Simulation summary

When C2 adsorbed on Ru(0001) precovered with 3.9 O per nm² (1.02 nm² cell) is calculated with RPBE//rev-vdW-DF2 (remark: the same calculation in rev-vdW-DF2 missed its lab check on clean surfaces), the ΔE$_{form}$ (ref. CH$_{4}$(g) and H$_{2}$(g)) is 4.27 eV and the E$_{ads}$ − E$_{ads}$(clean surface), positive if weaker is 0.68 eV.
When Cp adsorbed on Mo(111) is calculated with rev-vdW-DF2 (remark: this method missed its lab check), the ΔE$_{form}$ (ref. CH$_{4}$(g) and H$_{2}$(g)) is 3.61 eV.